Computed values

clean (110) surface of tungsten, intact adsorbed Si(OEt)4, coverage 0.88 per nm² by r2SCAN on r2SCAN+rVV10 geometries (remark: partly dissociated, with a bond stretched by over 18%; at best metastable, as a reacted form is lower) -> adsorbate-modified work function 3.32 eV